Formula, Space group, Theory, Remark, Electron effective mass [electron masses], lab value
Li4Mg2ZnCdAs4, I-42m, MN15-L, doubtful, 0.32, -
Ga2In2As3Sb, Fmm2, hybrid DFT (HSE06), -, 0.03, -
ScAlO3, Pmc21, r2SCAN+rVV10, -, 1.50, -
MgBe3Se4 (magnesium beryllium selenide), P-43m, DFT (PBEsol), -, 0.41, -
K2AuLiS2 (potassium gold lithium sulfide), C2/m, DFT (r2SCAN), -, 0.55, -
Ca2ThTe3S, Amm2, HLE17, doubtful, 3.75, -
Zr2SnS3Se3, P3m1, HLE17, -, 0.59, -
chalcopyrite lithium indium disulfide, I-42d, DFT-LDA, -, 0.28, -
wolframite-type magnesium molybdate, -, DFT (r2SCAN), -, 1.81, -
Cs2CdZnP2 (cesium cadmium zinc phosphide), P-6m2, DFT (r2SCAN), -, 0.11, -
Cd2SnO4, C2/m, DFT (r2SCAN), -, 0.20, "Cd2SnO4 (phase not stated): electron mass = 0.22 m_e (film, 2.8e+20 carriers per cm³, degenerate n-type, varies with carrier density)"
Li2MgGeSe2S2, C2, DFT (PBEsol), doubtful, 0.71, -
Cu2HgGeS2Se2, C2, hybrid DFT (HSE06), -, 0.11, -
In5Ga2As3P4, R3m, DFT (r2SCAN), -, 0.06, -
Ga4NSbPAs, I-4, TASK, -, 0.09, -
Sr2ZrPbO6, Pm, r2SCAN+rVV10, -, 0.64, -
InSbV2O8, P2, DFT-LDA, -, 1.30, -
Lu2ZnTiO6, R-3, DFT (PBEsol), doubtful, 1.86, -
MgZn3CdTe5 (magnesium zinc cadmium telluride), P1, DFT (PBEsol), -, 0.10, -
Cd2GeSiN4, I-4, r2SCAN+D3(BJ), -, 0.23, -
Cu2CoI4 (copper cobalt iodide), I-42m, HISS, -, 2.54, -
BaZnAsI, R-3m, mTASK, -, 0.16, -
MgTiRhTl, F-43m, LAK, -, 1.21, -
B2CS, I-42d, DFT (PBEsol), -, 0.35, -